* an extra Ta atom in organosilicate glass (SiCOH) with CH2 as a quarter of its bridges, charge +1, Fermi level at mid-gap, mean over cells' lowest sites: r²SCAN+rVV10 on r²SCAN geometries (remark: not checked against measurements; the glass is a bond-switching model) solution energy with bulk tantalum as the reference state 3.80 eV, solution energy referenced to the isolated Ta atom -4.50 eV
* NiSi2 in Fm-3m, Au on Ni's site: optB86b-vdW on r²SCAN geometries (remark: not checked against measurements) dissolution energy of Au with elemental bulk Au and Ni as reference states 2.49 eV
* Ta₂AlC in P6₃/mmc, substitutional Li on the Ta site (Li_Ta): r2SCAN meta-GGA (remark: not checked against measurements) dissolution energy of Li with elemental bulk Li and Ta as reference states 1.45 eV
* ScAl in Pm3̄m, one He atom captured by the Sc monovacancy, He surrounded by 8 Al and 6 Sc, including the cost of creating the vacancy, relative to gas-phase He and pure elemental Sc: r²SCAN+rVV10 on rescaled r²SCAN geometries (remark: not checked against measurements) E_sol (no ZPE) 2.49 eV, solution energy including r2SCAN zero-point energy 2.56 eV
* amorphous GeSe2, one HF molecule, at one cell's lowest site, centred 2.86 Å from the nearest atom of the undisturbed glass, closest contact H to Se 2.14 Å: r²SCAN on r²SCAN+rVV10 geometries (remark: not checked against measurements; a learned potential made the glass) gas insertion energy E_ins (w.r.t. the free gas, negative for binding) -0.47 eV
* CaMgSi₂O₆ with an amorphous structure, one H2 molecule, lowest-energy interstitial site of one cell, centre 2.62 Å from the nearest pristine host atom, shortest contact with the host H···O 2.38 Å: r²SCAN+rVV10 (remark: not checked against measurements; a learned potential made the glass) gas insertion energy E_ins (w.r.t. the free gas, negative for binding) -0.08 eV, ΔZPE of dissolution 0.11 eV
* Ti₅Si₃ in P6₃/mcm, substitutional Ge on the Ti site (Ge_Ti), most favorable crystallographically distinct site: PBEsol on r²SCAN geometries (remark: not checked against measurements) dissolution energy of Ge with elemental bulk Ge and Ti as reference states 1.94 eV
* WO₃ with an amorphous structure, one He atom, lowest-energy interstitial site of one cell, centre 3.01 Å from the nearest pristine host atom, shortest contact with the host He···O 3.02 Å: r²SCAN on r²SCAN+rVV10 geometries (remark: not checked against measurements; a learned potential made the glass; its cells are open ones, with large voids) gas insertion energy E_ins (w.r.t. the free gas, negative for binding) 0.00 eV
* Ta₅N₆ in P6₃/mcm, Bi in an interstitial position (Biᵢ): RPBE on r²SCAN geometries (remark: not checked against measurements; it pushes an atom of Ta off its site) E_sol(Bi) vs. bulk Bi 7.83 eV
* additional tungsten atom in the amorphous Zr₂Al₂O₇ matrix, net charge +4, Fermi energy at midgap, cell average over ground-state sites: r2SCAN meta-GGA (remark: not checked against measurements; a learned potential made the glass) solution energy with bulk tungsten as the reference state 1.81 eV, solution energy referenced to the isolated W atom -6.12 eV
* HfB₂ in P6/mmm, substitutional Ag on the Hf site (Ag_Hf), chemical-potential range limited by precipitation of the pure elements or by vacancies forming spontaneously, without other compounds as competing phases: RPBE on r²SCAN geometries (remark: not checked against measurements; may not be converged with the cell's size) dissolution energy of Ag from bulk Ag (Hf-rich) 5.71 eV, dissolution energy of Ag from bulk Ag (B-rich) 2.78 eV
* MgSiO₃ with an amorphous structure, one Kr atom, lowest-energy interstitial site of one cell, centre 2.33 Å from the nearest pristine host atom, shortest contact with the host Kr···O 2.74 Å: r²SCAN+rVV10 (remark: not checked against measurements; a learned potential made the glass; bonds of the glass change) gas insertion energy E_ins (w.r.t. the free gas, negative for binding) 0.76 eV, ΔZPE of dissolution 0.02 eV
* TiSi2 in Cmcm, Al on Si's site, the lowest of the inequivalent sites: optB86b-vdW on r²SCAN geometries (remark: not checked against measurements) dissolution energy of Al with elemental bulk Al and Si as reference states -0.06 eV
* Ti₂AlC in P6₃/mmc, substitutional Zn on the C site (Zn_C): r2SCAN meta-GGA (remark: not checked against measurements) defect formation energy of dissolved Zn, carbon chemical potential from diamond, Zn from its bulk 5.83 eV
* Ru₂Al₃ in I4/mmm, substitutional Sn on the Al site (Sn_Al), lowest of the nonequivalent sites, elemental-reference or zero-vacancy-energy bounds for the rich limits, equilibrium with other compounds disregarded: optB86b-vdW on r²SCAN geometries (remark: not checked against measurements) dissolution energy of Sn from bulk Sn (Ru-rich) 0.06 eV, dissolution energy of Sn from bulk Sn (Al-rich) 1.17 eV
* VN in P-6m2, Y on V's site, rich limits set by the pure elements or spontaneous vacancies, ignoring other compounds: optB86b-vdW on r²SCAN geometries (remark: not checked against measurements; a structure wasn't relaxed in its final electronic state) dissolution energy of Y from bulk Y (V-rich) 3.60 eV, dissolution energy of Y from bulk Y (N-rich) 0.87 eV
* Mo₂C in Pbcn, substitutional Cr on the Mo site (Cr_Mo): PBEsol on r²SCAN geometries (remark: not checked against measurements) dissolution energy of Cr with elemental bulk Cr and Mo as reference states 0.37 eV
* amorphous SiBCN with 8% H and one added Ge atom, defect charge 0, energetically preferred site of each cell, arithmetic mean over cells: DD-PBE0 on r²SCAN geometries (remark: not checked against measurements; the glass is a bond-switching model; the guest binds to a flaw of the glass in some cells; the glass settled further in some cells) solution energy referenced to the isolated Ge atom -3.97 eV
* an extra Ga atom in amorphous Ta3N5, charge +3, Fermi level at mid-gap, mean over cells' lowest sites: DD-PBE0 on r²SCAN geometries (remark: not checked against measurements; a learned potential made the glass) solution energy referenced to the isolated Ga atom -4.50 eV
* WSi₂ in I4/mmm, substitutional vanadium on the W site, chemical-potential range limited by precipitation of the pure elements or by vacancies forming spontaneously, without other compounds as competing phases: PBEsol on r²SCAN geometries (remark: not checked against measurements; may not be converged with the cell's size) dissolution energy of V from bulk V (W-rich) -0.45 eV, dissolution energy of V from bulk V (Si-rich) -1.79 eV
* Ni₃Si in Pm3̄m, one Ar atom captured by the Ni monovacancy, 11 Ni and 1 Si around Ar, one Si relocated from its own site to the Ni sublattice, vacancy creation counted, references Ar(g) and pure Ni: r²SCAN+rVV10 on rescaled r²SCAN geometries (remark: not checked against measurements) E_sol (no ZPE) 8.67 eV, solution energy including r2SCAN zero-point energy 8.71 eV
* RuSi in Pm3̄m, substitutional Mn on the Si site (Mn_Si): r2SCAN meta-GGA (remark: not checked against measurements; may not be converged with the cell's size) dissolution energy of Mn with elemental bulk Mn and Si as reference states -0.05 eV
* RhAl in Pm3̄m, substitutional Au on the Al site (Au_Al): r2SCAN meta-GGA (remark: not checked against measurements) dissolution energy of Au with elemental bulk Au and Al as reference states 2.58 eV
* TiSi in Pnma, substitutional Sn on the Ti site (Sn_Ti): RPBE on r²SCAN geometries (remark: not checked against measurements) dissolution energy of Sn with elemental bulk Sn and Ti as reference states 4.54 eV